Calculations on HfSnO4 in No. 113 with PBE0 yield a calculated smallest direct gap of 4.803 eV.
With DFT-PBEsol, we obtain for spinel Ni3O4 (+1% isotropic strain within the (001) plane) (remark: without LO-TO splitting) a highest zone-center phonon frequency of 641 cm-1.
Calculations on AgAsO2 in No. 5 (uniaxial strain ε = +1% along [001]) with PW91 yield a volume of 17.6 Å³/atom.
Calculations on LiCaMg2 in P4/mmm (+2.4% biaxial strain in the (001) plane) with DFT-PBEsol yield a lowest optical phonon at the zone centre (negative if imaginary) of 157.3 cm⁻¹.
With PET-OMat-S (machine-learned potential), we obtain for Cd6SSe2Te3 in No. 156 a bulk modulus of 40 GPa.
Calculations on Pb2TiSnO6 in No. 225 (ε = +2% along [110], all other strain components zero) with DFT-PBEsol yield a mean distance to the nearest neighbour of 2.117 Å, a shortest distance from O to its first shell of neighbours of 1.947 Å and a longest distance from O to its first shell of neighbours of 2.068 Å.
Calculations on GeSi3 in R3m (+2% biaxial strain in the (0001) plane) with PET-OMat-S (machine-learned potential) yield a volume of 21.8 Å³/atom.
With DFT-PBEsol, we obtain for YBaCuRuO5 in P4mm (+1.6% biaxial strain in the (001) plane, other dimensions held) (remark: doubtful) a largest spin moment on one atom of 0.463 μB.